Computed values

Within r2SCAN meta-GGA, Hf1 Li4 S4 (#12) is found to have a V$_{zz}$(Hf) of -11.5 ×10²¹ V/m², an EFG asymmetry parameter η at the Hf site of 0.15, an abs(C$_{Q}$) for Hf of 935 MHz and a highest pure quadrupole resonance frequency of hafnium of 200 MHz. Within r2SCAN meta-GGA, Sc6BBi2 (Fm-3m) is found to have a PDOS(E$_{F}$) of scandium 3d orbitals per eV per atom of Sc of 0.83, a PDOS(E$_{F}$) of boron 2p orbitals per eV per atom of B of 0.20, a PDOS(E$_{F}$) of bismuth 6s orbitals per eV per atom of Bi of 0.018 and a PDOS(E$_{F}$) of bismuth 6p orbitals per eV per atom of Bi of 0.044. Within HSE06 hybrid DFT, Ba3CeU2O9 (P3m1) is found to have a calculated direct band gap of 2.01 eV. Cu1 O6 Ta2 (#71) was studied in r2SCAN shifted to the HSE06 gap, where its real part of the refractive index for E ∥ a at 589 nm equals 2.37, its RI at 589 nm (along b) equals 2.14 and its refractive index n$_{c}$ at 589 nm equals 2.15. O11 Te3 Th2 (#14) was studied in r2SCAN with spin–orbit coupling, where its valence-band spin splitting Δ$_{v}$ equals 0.00 meV, its valence-band linear Rashba/Dresselhaus spin-splitting coefficient equals 0.00 eV Å, its spin splitting Δ$_{CB}$ equals 0.00 meV and its conduction-band spin-splitting coefficient α equals 0.00 eV Å. Within r2SCAN+U, MgIn2CrF6 (I4/mmm) is found to have an electron mass m* in the basal (ab) plane of 0.80 mₑ and an electron effective mass along c of 0.28 mₑ. Within r2SCAN meta-GGA, Ba2SrPt7B2 (R-3m) is found to have a bulk modulus B of 128 GPa. Within r2SCAN with spin–orbit coupling, Tl2TiBr5Cl (I4mm) is found to have a valence-band spin splitting Δ$_{v}$ of 0.00 meV and a spin splitting Δ$_{CB}$ of 0.00 meV. Within r2SCAN+rVV10 shifted to the HSE06 gap, Si1 Te2 (#122) is found to have a n(E ⊥ c) at 589 nm of 3.37 and a refractive index n$_{c}$ at 589 nm of 3.22. Within r2SCAN meta-GGA, Cu6 In1 Zn6 (#71) is found to have an imaginary dielectric function ε$_{2}$ (interband only) at 3 eV of 8.5 and an imaginary dielectric function ε$_{2}$ (interband only) at 5 eV of 5.1. Cd1 Cs1 F5 Rb2 (#71) was studied in r2SCAN meta-GGA, where its cesium 5p occupation number per atom equals 5.9, its band center ε_5p − E$_{VBM}$ of occupied Cs states equals -5.68 eV, its rubidium 4p occupation number per atom equals 6.0, its band center ε_4p − E$_{VBM}$ of occupied Rb states equals -7.93 eV, its cadmium 4d occupation number per atom equals 9.9 and its band center ε_4d − E$_{VBM}$ of occupied Cd states equals -4.92 eV. Within r2SCAN meta-GGA, Au6 Ca1 Mg2 (#71) is found to have a plasma frequency of 5.80 eV, a root-mean-square Fermi velocity of 8.85 ×10⁵ m/s, an electrical resistivity times electron MFP of 14.1 ×10⁻¹⁶ Ω m², a smallest intraband plasma frequency of 4.75 eV, a largest principal plasma frequency of 6.42 eV and a resistivity scaling figure of merit ρλ for the best axis of 12.0 ×10⁻¹⁶ Ω m². Bi1 N1 Sr2 Zn1 (#11) was studied in r2SCAN+rVV10, where its bulk modulus B equals 48 GPa. C$_{12}$H$_{10}$Br$_{2}$N$_{2}$Zn (#2) was studied in r2SCAN+rVV10, where its average atomic basin volume of nitrogen from Bader analysis equals 13.3 Å3, its average atomic basin volume of hydrogen from Bader analysis equals 6.5 Å3, its average atomic basin volume of zinc from Bader analysis equals 12.9 Å3, its average atomic basin volume of carbon from Bader analysis equals 10.5 Å3 and its average atomic basin volume of bromine from Bader analysis equals 41.0 Å3. Within r2SCAN+rVV10, C$_{14}$H$_{15}$BrN$_{2}$O (#4) is found to have a B/G of 2.06, a longitudinal sound velocity v$_{L}$ of 3.29 km/s, a transverse sound velocity of 1.79 km/s, a Debye-averaged speed of sound of 1.99 km/s, a Debye temp. of 277 K and a minimum lattice contribution to the thermal conductivity of 0.84 W m-1 K-1. Ba3 Mg1 O6 Pt1 (#167) was studied in r2SCAN meta-GGA, where its effective mass of holes in the a–b plane equals 6.2 mₑ and its m$_{h}$* along c equals 1.8 mₑ. K2 P1 S5 (#2) was studied in r2SCAN+rVV10, where its calculated direct band gap equals 2.32 eV. Within r2SCAN meta-GGA, Fe2 Mo1 Si1 (#123) is found to have a V$_{zz}$(Si) of -2.32 ×10²¹ V/m² and an EFG asymmetry parameter η at the Si site of 0.00. Be1 H4 K1 Li1 (#11) was studied in r2SCAN meta-GGA, where its shortest Be–H distance equals 1.41 angstrom, its shortest Li–H distance equals 1.86 angstrom and its shortest K–H distance equals 2.52 angstrom. Within r2SCAN meta-GGA, Ba2 Ni5 Zn12 (#166) is found to have an E$_{f}$ of -0.17 eV atom⁻¹. Within r2SCAN+rVV10, C$_{4}$H$_{8}$N$_{2}$O$_{3}$ (#4) is found to have a band gap pressure coefficient of 4.5 meV/GPa, a calculated change in band gap per unit volumetric strain of -0.10 eV, a calculated change in the smallest direct energy gap per unit volumetric strain of 0.04 eV and a bulk modulus −V(∂P/∂V) of 23.1 GPa. As1 Ni1 Pd1 (#129) was studied in r2SCAN meta-GGA, where its N(E$_{F}$) equals 0.77 per eV per atom. Within r2SCAN+rVV10, BaLaAuSeS2 (Cmcm) is found to have an E$_{f}$ of -1.85 eV atom⁻¹. NaAgCl4 (P21/c) was studied in r2SCAN+rVV10 shifted to the HSE06 gap, where its calculated offset of the absorption onset above the band gap equals 0.19 eV, its direct absorption edge (α = 10 μm⁻¹) equals 2.32 eV, its optical absorption coefficient for vertical transitions at a wavelength of 589 nm equals 2.3 per μm and its ideal solar conversion efficiency of a 0.5 micron thick PV cell without phonon-assisted absorption equals 20.3 %. C$_{8}$H$_{18}$N$_{12}$ (#2) was studied in r2SCAN meta-GGA, where its r2SCAN E$_{g}$ w/o SOC equals 3.91 eV. Co1 O6 Sr2 Ti1 (#123) was studied in r2SCAN+U, where its ρλ product along the least favorable axis equals 56.7 ×10⁻¹⁶ Ω m² and its spin polarisation of the current equals 100 %. Cd1 Cr1 Cs2 S4 (#70) was studied in r2SCAN+rVV10, where its spacing between the uppermost valence band and the next one of like spin equals 0.00 eV. Within r2SCAN meta-GGA, Cr3 Fe1 Nb2 (#166) is found to have an E$_{f}$ of 0.12 eV atom⁻¹. Within r2SCAN+rVV10, Ba1 Sc1 Se2 (#166) is found to have an absorption cross section per unit volume of a small sphere in water from 400 to 700 nm of 6.1 μm²/μm³ and an absorption cross section per unit volume of a small sphere in water from 700 to 1350 nm of 30 μm²/μm³. Cr3 O5 Rb1 (#12) was studied in r2SCAN+U, where its electron effective mass along a direction 3° from [100] equals 3.7 mₑ, its electron effective mass along the b axis equals 4.2 mₑ and its m$_{e}$* at 3° from the ab-plane normal equals 47 mₑ. Y3Au2Sn4 (C2/m) was studied in r2SCAN meta-GGA, where its bulk modulus B equals 68 GPa. Cr3 Na4 Ni1 Se8 (#166) was studied in r2SCAN meta-GGA, where its plasma frequency equals 0.89 eV, its root-mean-square Fermi velocity equals 2.36 ×10⁵ m/s, its electrical resistivity times electron MFP equals 160 ×10⁻¹⁶ Ω m², its smallest intraband plasma frequency equals 0.46 eV, its largest principal plasma frequency equals 1.04 eV and its resistivity scaling figure of merit ρλ for the best axis equals 119 ×10⁻¹⁶ Ω m².